Q: What does DFT-r2SCAN give for Ti₃PO (Cmcm)?
A: The field gradient Vzz (P) is -1.51 ×10²¹ V/m², the field gradient's asymmetry (P) is 0.58, the field gradient Vzz (O) is 2.91 ×10²¹ V/m², the field gradient's asymmetry (O) is 0.13, the quadrupole coupling size (O) is 1.80 MHz and the highest NQR line (O) is 0.539 MHz.

Task: estimate the r2SCAN+rVV10 result for C₅H₁₀CuO₆ (P2₁).
Answer: field gradient Vzz (Cu) -14.1 ×10²¹ V/m², field gradient's asymmetry (Cu) 0.12, quadrupole coupling size (Cu) 75.2 MHz and highest NQR line (Cu) 37.7 MHz

Q: What does DFT-r2SCAN give for Ca₂Pd₂Al intermetallic (C2/c)?
A: The field gradient Vzz (Ca) is 2.52 ×10²¹ V/m², the field gradient's asymmetry (Ca) is 0.92, the quadrupole coupling size (Ca) is 2.48 MHz, the highest NQR line (Ca) is 0.483 MHz, the field gradient Vzz (Al) is -1.69 ×10²¹ V/m² and the field gradient's asymmetry (Al) is 0.40.

Task: estimate the r2SCAN+rVV10 result for NbPdTe5 (Pnma).
Answer: field gradient Vzz (Pd) -1.90 ×10²¹ V/m², field gradient's asymmetry (Pd) 0.38, quadrupole coupling size (Pd) 30.3 MHz, highest NQR line (Pd) 8.84 MHz, field gradient Vzz (Nb) -4.72 ×10²¹ V/m² and field gradient's asymmetry (Nb) 0.19

Q: What does r2SCAN+rVV10 give for C₂₈H₂₆N₄NiO₁₀ (P1̄)?
A: The field gradient Vzz (Ni) is -5.87 ×10²¹ V/m², the field gradient's asymmetry (Ni) is 0.20, the quadrupole coupling size (Ni) is 23.0 MHz and the highest NQR line (Ni) is 11.6 MHz.

Task: estimate the DFT-r2SCAN result for Zr₂Au₃Al₂ intermetallic (C2/m).
Answer: field gradient Vzz (Zr) 0.83 ×10²¹ V/m², field gradient's asymmetry (Zr) 0.26, quadrupole coupling size (Zr) 3.54 MHz, highest NQR line (Zr) 1.05 MHz, field gradient Vzz (Al) 1.08 ×10²¹ V/m² and field gradient's asymmetry (Al) 0.73

Q: What does r2SCAN+U give for hexagonal AgNiO₂ (P6₃/mmc)?
A: The field gradient Vzz (O) is 1.82 ×10²¹ V/m², the field gradient's asymmetry (O) is 0.00, the quadrupole coupling size (O) is 1.13 MHz and the highest NQR line (O) is 0.339 MHz.

Q: What does DFT-r2SCAN give for glaserite-type Rb₃NaRu₂O₈?
A: The field gradient Vzz (Na) is -0.42 ×10²¹ V/m², the field gradient's asymmetry (Na) is 0.00, the quadrupole coupling size (Na) is 1.06 MHz, the highest NQR line (Na) is 0.531 MHz, the field gradient Vzz (Ru) is 1.22 ×10²¹ V/m² and the field gradient's asymmetry (Ru) is 0.01.

Task: estimate the r2SCAN+rVV10 result for FrCuSb₂S₄ (C2/c).
Answer: field gradient Vzz (Sb) -25.2 ×10²¹ V/m², field gradient's asymmetry (Sb) 0.57, quadrupole coupling size (Sb) 330 MHz and highest NQR line (Sb) 93.9 MHz

Q: What does r2SCAN+rVV10 give for Cu₂(SeH)Se (C2/m)?
A: The field gradient Vzz (H) is 1.64 ×10²¹ V/m², the field gradient's asymmetry (H) is 0.02, the quadrupole coupling size (H) is 0.113 MHz and the highest NQR line (H) is 0.086 MHz.

Q: What does r2SCAN+rVV10 give for the hafnium tin telluride HfSnTe₃ (Pnma)?
A: The field gradient Vzz (Hf) is -7.84 ×10²¹ V/m², the field gradient's asymmetry (Hf) is 0.29, the quadrupole coupling size (Hf) is 639 MHz, the highest NQR line (Hf) is 136 MHz, the field gradient Vzz (Sn) is -7.75 ×10²¹ V/m² and the field gradient's asymmetry (Sn) is 0.63.

Q: What does DFT-r2SCAN give for CaMg9Pd3 (C2/m)?
A: The field gradient Vzz (Ca) is 0.50 ×10²¹ V/m², the field gradient's asymmetry (Ca) is 0.32, the quadrupole coupling size (Ca) is 0.497 MHz and the highest NQR line (Ca) is 0.105 MHz.